rev-vdW-DF2 predicts that Ca3SnBr8 in P3m1 has a hole effective mass (harmonic mean over directions) of 2.721 m_0.
PBEsol predicts that Ca2ZnO2Cl2 in I4/mmm, no. 139 has a hole effective mass (harmonic mean over directions) of 0.704 m_0.
LDA predicts that ZnSc2S2Se2 in Cmm2, no. 35 has a hole effective mass (harmonic mean over directions) of 1.138 m_0, a Hill shear modulus of 9.45 GPa, a VRH-averaged elastic modulus E of 26.12 GPa, a polycrystalline Poisson's ratio ν (Hill average) of 0.382 and a polycrystalline longitudinal sound velocity of 3.678 km/s.
r2SCAN predicts that Ga2Se3 in P6_122, no. 178 (6 GPa) has a hole effective mass (harmonic mean over directions) of 0.596 m_0.